V_Se in free-standing monolayer 1T-SnSe2 / HSE06 (remark: depends on the cell's size; such values missed their lab check) / trap level Et − Ev (0/-2): 2.00 eV / trap depth Ec − Et (0/-2): -0.48 eV / ε(0/-2) vs. vacuum: -4.58 eV
O vacancy decorated with 2 H atoms near the amorphous HfO2/amorphous In2O3 interface, depth in a-In2O3 = 6.5 Å, relative to interface 1 / r2SCAN (remark: one site in one model; one charge is only metastable; the passivant doesn't stay bonded at the defect; a nearby site is lower; a lower state of another sort isn't counted; includes a wider rearrangement of the stack; an unsure charge correction; the same calculation in HSE06 missed its lab check) / (+4/+2) charge transition level above the a-In2O3 VBM: 2.32 eV
BN(C(CH3)(NCH3))(CH3) adsorbed at the (111) facet of Ir / rev-vdW-DF2 (remark: this method missed its lab check) / formation energy referenced to gas-phase BH3, NH3, CH4 and H2: 0.34 eV
thermal atomic layer deposition of rhodium on Rh(111) from (1,3-butadiene)(cyclopentadienyl)rhodium with H2O as the co-reactant, doses: 10 Pa for 2 s then 100 Pa for 10 s, with 5 s purges / a mean-field microkinetic model on optB88-vdW//rev-vdW-DF2 (worse than guessing on published processes) (remark: this model missed its lab check; the precursor already loosens a ligand as it lands; the model has no sink for the precursor's carbon, so any that stays limits growth; self-limited growth) / net Rh GPC at 400 °C: 2.0 atoms/nm²
the C11b MoSi2(110) / 7.1 H atoms per nm² / C11b MoSi2(110) junction, listed from the bottom up, close-packed rows parallel / RPBE (remark: the same calculation in r2SCAN missed its lab check; an idealized interface; a lower structure may exist) / W_sep at the weakest cut: 2.86 J/m²
NH2N* dissociation to NHN* + H* on the TiN(100) surface exposing both N and Ti / rev-vdW-DF2 (remark: not checked against measurements) / reaction energy with each species adsorbed separately: 0.25 eV
silicon, C_Si-N_i complex, charge 0, spin 1/2, about C1 symmetry, nucleus: C with 4 Si at 1.91 to 2.01 Å, part of the defect, 1.91 Å from the atom with the most spin / PBEsol on HSE06 geometries / isotropic HFCC for ¹³C: 24.8 MHz / dipolar ¹³C hyperfine coupling constant T (A∥ = a_iso + 2T): 2.05 MHz / Voronoi spin population of the atom: 0.030 electrons
OH-terminated amorphous SiO2 (4.1 OH nm⁻²), reaction Ru(tmm)(CO)3 → Ru(tmm)(CO)2* + CO (Ru(tmm)(CO)3 = tricarbonyl(trimethylenemethane)ruthenium) at a full inhibitor layer of 1,3-dimethylimidazol-2-ylidene (bound by IMe + H* → C5H9N2*; 0.7 per nm²), 1.45 nm² slab cell, gas phase at 10 Pa / transition-state theory on r2SCAN+rVV10 (remark: not checked against measurements; from a constrained structure, not a true saddle; one patch of a glass that a learned potential made; the slab has a lower form; with estimated vibrations) / log10 of the site-normalized net reaction rate in s⁻¹ at 150 °C, with competing channels neglected: -13.4 / log10 of the site-normalized net reaction rate in s⁻¹ at 250 °C, with competing channels neglected: -11.2 / log10 of the site-normalized net reaction rate in s⁻¹ at 350 °C, with competing channels neglected: -9.6